Simulation summary

Q: What does r²SCAN+D4 give for Bi2OSCl2 (space group No. 115)?
A: The harmonic mean of the directional hole effective masses is 0.747 m₀.

Task: estimate the MS2 result for Ba3Zr2SnO9 (barium zirconium tin oxide) (space group No. 123) (under 4 GPa).
Answer: harmonic mean of the directional hole effective masses 1.351 m₀

Q: What does DFT-LDA give for La2Y2Sc2O9 (lanthanum yttrium scandium oxide) (space group No. 156) (in the La2Y2Lu2O9 lattice) (remark: doubtful)?
A: The harmonic mean of the directional hole effective masses is 5.244 m₀.

Q: What does r2SCAN meta-GGA give for Na2AgBi3S6 (sodium silver bismuth sulfide) (space group No. 12) (biaxially strained by +1% in the (001) plane, cell otherwise fixed)?
A: The harmonic mean of the directional hole effective masses is 0.533 m₀.